formula & symmetry & theory & result \\
\hline
Zr32Au14C16PS & Amm2 & DFT-r2SCAN & magnetization M 0.0 μ_B/atom \\
CsZr12Bi8N8 & R-3m & DFT-r2SCAN & shear modulus G 20 GPa; Young's modulus 51 GPa \\